Computed values

At the rev-vdW-DF2//r2SCAN+rVV10 level, phenol adsorbed on Si(100)-(2×1), with one OH and one H on each dimer, and every OH on the same side of the row (undissociated, 0.85 molecules/nm²) (remark: not checked against measurements) shows an adsorption energy, defined as E(adsorbate/surface) − E(surface) − E(free adsorbate) of -0.80 eV.

At the HSE06-D3//r2SCAN+rVV10 level, Zr(NMe2)4 adsorbed on α-cristobalite SiO2(101) with 2.4 OSiMe3 and 2.4 OH per nm² (undissociated, 0.61 molecules/nm²) (remark: not checked against measurements; one of several forms of this termination) shows an adsorption energy, defined as E(adsorbate/surface) − E(surface) − E(free adsorbate) of -0.88 eV.

At the RPA+rSE@PBEsol//r2SCAN+rVV10 level, NH<sub>3</sub> on hydroxyl-covered monoclinic HfO<sub>2</sub> (-111) with μ1-OH, bridging OH and H<sub>2</sub>O densities of 2.3, 2.3 and 2.3 nm⁻², respectively (undissociated, 0.76 molecules/nm²) (remark: not checked against measurements) shows an adsorption energy, defined as E(adsorbate/surface) − E(surface) − E(free adsorbate) of -1.16 eV.

At the optB88-vdW//rev-vdW-DF2 level, CH3NC(CH3)NCH2 adsorbed on Ru(0001) (remark: the same calculation in rev-vdW-DF2 missed its lab check) shows an energy of adsorption (negative = exothermic) of -3.33 eV and a ΔE<sub>f</sub> (vs. CH<sub>4</sub>(g), NH<sub>3</sub>(g), H<sub>2</sub>(g)) of 2.69 eV.